Computed values

Crystal; System; experimental value; Theory; Theoretical energy band gap [eV]
cubic InN; uniaxially strained by +2% along [110], zero transverse strain; unstrained InN (zincblende, F-43m): band gap = 0.61 eV (direct); hybrid DFT (HSE06); 0.38